PBEsol gives SnB₂TiS₆ in R-3 a formation enthalpy of -0.60 eV/atom.
BEEF-vdW gives TiHf₂Sc₆Mg₃ in Cmmm a formation enthalpy of -0.01 eV/atom.
PET-MAD-S 1.6 (machine-learned potential) predicts that BiBaLi₂P in I4mm has a formation enthalpy of -0.88 eV/atom.
PET-OMAD-S (machine-learned potential) predicts that ScCu2Zn in Fm-3m has a formation enthalpy of -0.27 eV/atom.
r²SCAN gives ZrNi₂Ge₂ in I4/mmm a formation enthalpy of -0.58 eV/atom.
LDA gives HgCd5S3Se3 in P3m1 a formation enthalpy of -0.54 eV/atom.
optB86b-vdW gives AlIn₃N₃As in Cm (remark: doubtful: it includes the strain energy of another functional's geometry) a formation enthalpy of -0.23 eV/atom.
r2SCAN+D3(BJ) gives Au₂TlRbI₄ in I222 a formation enthalpy of -0.81 eV/atom.
PET-MAD-S 1.6+D3(BJ) (machine-learned potential) gives ScIn3GaN5 in R3m a formation enthalpy of -0.57 eV/atom.
optB88-vdW gives scheelite-type LuVO4 in I41/a (remark: doubtful: it includes the strain energy of another functional's geometry) a formation enthalpy of -3.33 eV/atom.
r²SCAN gives PbZrY in P4/nmm a formation enthalpy of -0.59 eV/atom.
MACE-MPA-0 (machine-learned potential) predicts that MgScRbBr₆ in P312 has a formation enthalpy of -1.85 eV/atom.
r²SCAN predicts that K₂RbCsBr₄ in P2/m has a formation enthalpy of -2.08 eV/atom.
PBEsol gives LiRuP2O6 in R3 a formation enthalpy of -1.40 eV/atom.
PBEsol gives TiPt3 in I4/mmm a formation enthalpy of -0.84 eV/atom.
optB88-vdW gives Pb3SiGe4 in Amm2 a formation enthalpy of 0.29 eV/atom.
rVV10 gives AsSbOS₂ in P4/nmm a formation enthalpy of -0.46 eV/atom.
r²SCAN predicts that FeMn₂Ge in F-43m has a formation enthalpy of 0.05 eV/atom.
LDA gives In3Ga3S3Te2Se in P31m a formation enthalpy of -0.44 eV/atom.
PBEsol predicts that Pd₂Ba in P6/mmm has a formation enthalpy of -0.40 eV/atom.
PET-MAD-S 1.6 (machine-learned potential) predicts that Al₉Nb₂Ti in Fmmm has a formation enthalpy of -0.46 eV/atom.
r²SCAN gives Sc₂Sr₃O₅Te in P4/mmm a formation enthalpy of -3.23 eV/atom.
r2SCAN+D4 gives As₂OSe₂ in P2₁ (remark: doubtful: it includes the strain energy of another functional's geometry) a formation enthalpy of -0.49 eV/atom.
rSCAN predicts that Mo₂SSeTe₂ in Pm (remark: doubtful: it includes the strain energy of another functional's geometry) has a formation enthalpy of -0.49 eV/atom.
PBEsol predicts that OsRuFe2P8 in C2/m has a formation enthalpy of -0.65 eV/atom.
HSE06 predicts that MoZrCN in P-6 (remark: doubtful: it includes the strain energy of another functional's geometry) has a formation enthalpy of -0.50 eV/atom.
PET-OMAD-S (machine-learned potential) gives Mo₃Ti₃C₄N₂ in P4mm a formation enthalpy of -0.71 eV/atom.
PBEsol predicts that AlGa₄CuTe₈ in P-42m has a formation enthalpy of -0.28 eV/atom.
PBEsol predicts that Al₂GaPN₂ in P3m1 has a formation enthalpy of -0.63 eV/atom.
rSCAN gives MgCdTe2 in Amm2 (remark: doubtful: it includes the strain energy of another functional's geometry) a formation enthalpy of -0.73 eV/atom.
LDA gives ZrHfSi in P4/nmm a formation enthalpy of -0.67 eV/atom.
SCAN predicts that RhIr₂Mg₆ in P-3m1 has a formation enthalpy of -0.42 eV/atom.